Simulation summary

r²SCAN shifted to the HSE06 gap predicts that tetragonal NpO5Tl4 (#87) has a computed onset–gap separation (E_onset − E_gap) of 0.62 eV, a direct optical absorption onset E_onset at 10 μm⁻¹ of 3.30 eV, a 589 nm absorption coefficient due to k-conserving transitions of 0.00 per μm and a theoretical maximum power conversion efficiency of a 0.5 μm thick solar cell from direct absorption of 4.4 %.